MnGe [P213] | HSE06 (remark: doubtful) | average volume per atom 16.7 Å3/atom